- SrCu2GeS4 (I-42m), element: Cu: r2SCAN, harmonic RMS displacement of Cu along one axis at 298 K (r2SCAN) 0.151 Å